{"compound": "K2PbSnF6", "space_group": "P4/mmm", "method": "r²SCAN", "hole mass (harmonic mean over directions) [m_e]": 0.300}
{"compound": "SiGeO4", "space_group": "P1", "system": "at 4 GPa", "method": "PBE", "hole mass (harmonic mean over directions) [m_e]": 2.340}